crystal; symmetry; system; method; remark; result
CoPd2NiGe8 (cobalt palladium nickel germanide); C2; -; DFT (r2SCAN); -; formation energy -0.09 eV/atom
VMoRu intermetallic; P4/nmm; (100) face, 7.5 Å film; DFT (r2SCAN); -; "mean distance to the nearest neighbour 2.451 Å; distance between the film's outermost nuclei 5.928 Å; shortest distance between two atoms 2.276 Å"
Cr2GaN (chromium gallium nitride); R3m; -; GAM; doubtful: it includes the strain energy of another functional's geometry; formation energy 0.02 eV/atom
ordered Cs0.5Li0.5Cl; P4/nmm; (100) face, 12.1 Å film; HISS; -; calculated band gap 6.63 eV
Y2BiO2 (yttrium bismuth oxide); I4/mmm; In-for-Bi substitution, 20% In; r2SCAN+SOC; -; density of states within about 0.4 eV of the Fermi level 0.213 states/eV per atom
ZrRh3B (zirconium rhodium boride); Pm-3m; Cu-for-Rh substitution, 1 in 24; DFT (r2SCAN); -; substitution energy 2.18 eV
As2 Ga1 In5 Sb4; Pm; -; r2SCAN+SOC; -; density of states within about 0.4 eV of the Fermi level 0.476 states/eV per atom
SrAu3Zn2; P6/mmm; Sn substituting for Zn, 1 in 12; DFT (r2SCAN); -; substitution energy 0.45 eV
Nb4SeS11; Pm; -; rev-vdW-DF2; -; density of states within about 0.4 eV of the Fermi level 0.238 states/eV per atom
V2NiCu intermetallic; P4/mmm; (110) face, 7.0 Å film; DFT (LDA); -; density of states within about 0.2 eV of the Fermi level 1.283 states/eV per atom
Cs2Lu2Bi2S (cesium lutetium bismuth sulfide); I4/mmm; neutral S monovacancy, 35-atom cell; r2SCAN+SOC; -; density of states within about 0.4 eV of the Fermi level 0.278 states/eV per atom
wurtzite-derived zinc silicon nitride; -; B-for-Zn substitution, 1 in 8; DFT (r2SCAN); -; "calculated widest gap near the Fermi level 3.022 eV; calculated gap between filled and empty levels 0.228 eV"